Pb3Mg2Se5 (R-3m); r2SCAN+rVV10; shear modulus 31 GPa; Young's modulus (Y) 79 GPa
Ti2Al5Ge (#65); r²SCAN; E_f -0.42 eV/atom
Ba5O4Te (#65); r²SCAN; computed direct band gap 2.33 eV
ZrSi7 (#63); r²SCAN; shear modulus 55 GPa; Young's modulus (Y) 139 GPa
Nd2NiIn (#63), (111) surface plane, spin-restricted; GGA-PBEsol; vacuum work function 3.42 eV
CuZnBeGaS4 (#17); r2SCAN+rVV10; volume 17.5 Å3/atom
Dy4Be3Al3As9 (P-3m1), (10-10) surface; r²SCAN; specific surface energy 0.70 J/m2
P4O6 (#11); r2SCAN+rVV10; computed energy gap 3.88 eV